Calculated properties

Compound  Symmetry  Method  Remark  Surface energy [J m-2]
alpha-zinc dichloride (112) surface  -  r2SCAN+rVV10  -  0.4
Au4In3Pb3 (0001) surface  P3m1  r2SCAN  -  0.5
Cu2In2Se3S (101) surface  C2  r2SCAN+rVV10  -  0.6
Fe4Co3Ge (11-20) surface  R-3m  r2SCAN  perhaps lowered by a distortion  1.9